First-principles data

KTaN<sub>2</sub> (space group I-42d) was studied in r2SCAN, where its density of states effective mass for electrons equals 1.3 mₑ, its effective density of states for electrons at T = 300 K equals 3.9e+19 cm⁻³, its energy separation to the next conduction band equals 0.26 eV, its effective hole mass equals 1.1 mₑ, its hole DOS mass m<sub>dh</sub> equals 2.0 mₑ and its effective DOS N<sub>v</sub> (T = 300 K) equals 6.9e+19 cm⁻³. KCrVCl<sub>6</sub> (space group P-31c) was studied in r2SCAN+U+rVV10, where its density of states effective mass for electrons equals 12 mₑ, its effective density of states for electrons at T = 300 K equals 1e+21 cm⁻³, its gap to the next-higher conduction band in the same spin channel equals 0.00 eV, its E<sub>CBM</sub>(opposite spin) − E<sub>CBM</sub> equals 1.39 eV, its hole DOS mass m<sub>dh</sub> equals 20 mₑ and its effective DOS N<sub>v</sub> (T = 300 K) equals 2.3e+21 cm⁻³. Within r2SCAN+rVV10, C<sub>26</sub>H<sub>28</sub>O<sub>4</sub> (space group P-1) is found to have a density of states effective mass for electrons of 10 mₑ, an effective density of states for electrons at T = 300 K of 8e+20 cm⁻³, an energy separation to the next conduction band of 0.01 eV, an effective hole mass of 3.9 mₑ, a hole DOS mass m<sub>dh</sub> of 6.4 mₑ and an effective DOS N<sub>v</sub> (T = 300 K) of 4e+20 cm⁻³. Bi<sub>3</sub>MnO<sub>6</sub> (space group Cmc2<sub>1</sub>) was studied in r2SCAN+U, where its density of states effective mass for electrons equals 3.1 mₑ, its effective density of states for electrons at T = 300 K equals 1.4e+20 cm⁻³, its gap to the next-higher conduction band in the same spin channel equals 0.42 eV, its E<sub>CBM</sub>(opposite spin) − E<sub>CBM</sub> equals 1.49 eV, its effective hole mass equals 1.6 mₑ and its hole DOS mass m<sub>dh</sub> equals 1.7 mₑ. Within r2SCAN+rVV10, KAuCl2 (space group R-3m) is found to have a density of states effective mass for electrons of 0.77 mₑ, an effective density of states for electrons at T = 300 K of 1.7e+19 cm⁻³, an energy separation to the next conduction band of 2.87 eV, an effective hole mass of 3.9 mₑ, a hole DOS mass m<sub>dh</sub> of 7.4 mₑ and an effective DOS N<sub>v</sub> (T = 300 K) of 5.1e+20 cm⁻³. Tl<sub>2</sub>PrPmS<sub>4</sub> (space group P2/m) was studied in r2SCAN+rVV10, where its density of states effective mass for electrons equals 1.5 mₑ, its effective density of states for electrons at T = 300 K equals 4.5e+19 cm⁻³, its energy separation to the next conduction band equals 0.04 eV, its effective hole mass equals 0.36 mₑ, its hole DOS mass m<sub>dh</sub> equals 0.37 mₑ and its effective DOS N<sub>v</sub> (T = 300 K) equals 5.6e+18 cm⁻³. Within r2SCAN, CaC<sub>2</sub>O<sub>4</sub> (space group C2/m) is found to have a density of states effective mass for electrons of 7.3 mₑ, an effective density of states for electrons at T = 300 K of 4.9e+20 cm⁻³, an energy separation to the next conduction band of 0.59 eV, an effective hole mass of 15 mₑ, a hole DOS mass m<sub>dh</sub> of 12 mₑ and an effective DOS N<sub>v</sub> (T = 300 K) of 1.1e+21 cm⁻³. Within r2SCAN+rVV10, C<sub>16</sub>H<sub>16</sub>CuN<sub>4</sub>O<sub>8</sub> (space group P-1) is found to have a density of states effective mass for electrons of 11 mₑ, an effective density of states for electrons at T = 300 K of 9.4e+20 cm⁻³, a gap to the next-higher conduction band in the same spin channel of 0.36 eV, an E<sub>CBM</sub>(opposite spin) − E<sub>CBM</sub> of 0.38 eV, an effective hole mass of 8.7 mₑ and a hole DOS mass m<sub>dh</sub> of 8.2 mₑ. Within r2SCAN, Cm<sub>4</sub>TiO<sub>4</sub>Se<sub>4</sub> (space group C2/m) is found to have a density of states effective mass for electrons of 2.1 mₑ, an effective density of states for electrons at T = 300 K of 7.7e+19 cm⁻³, a gap to the next-higher conduction band in the same spin channel of 0.72 eV, an effective hole mass of 1.0 mₑ, a hole DOS mass m<sub>dh</sub> of 1.8 mₑ and an effective DOS N<sub>v</sub> (T = 300 K) of 6.1e+19 cm⁻³. Within r2SCAN+rVV10, C<sub>8</sub>H<sub>12</sub>O<sub>8</sub>Si (space group P-42<sub>1</sub>c) is found to have a density of states effective mass for electrons of 4.0 mₑ, an effective density of states for electrons at T = 300 K of 2e+20 cm⁻³, an energy separation to the next conduction band of 0.00 eV, an effective hole mass of 7.5 mₑ, a hole DOS mass m<sub>dh</sub> of 11 mₑ and an effective DOS N<sub>v</sub> (T = 300 K) of 9.7e+20 cm⁻³. C<sub>14</sub>H<sub>28</sub>CoN<sub>2</sub>O<sub>12</sub> (space group P-1) was studied in r2SCAN+U+rVV10, where its density of states effective mass for electrons equals 15 mₑ, its effective density of states for electrons at T = 300 K equals 1.4e+21 cm⁻³, its gap to the next-higher conduction band in the same spin channel equals 0.00 eV, its E<sub>CBM</sub>(opposite spin) − E<sub>CBM</sub> equals 0.01 eV, its hole DOS mass m<sub>dh</sub> equals 14 mₑ and its effective DOS N<sub>v</sub> (T = 300 K) equals 1.3e+21 cm⁻³. Within r2SCAN, Ba3BP3O12 (space group Ibca) is found to have a density of states effective mass for electrons of 0.52 mₑ, an effective density of states for electrons at T = 300 K of 9.4e+18 cm⁻³, an energy separation to the next conduction band of 0.39 eV, an effective hole mass of 12 mₑ, a hole DOS mass m<sub>dh</sub> of 10 mₑ and an effective DOS N<sub>v</sub> (T = 300 K) of 8e+20 cm⁻³.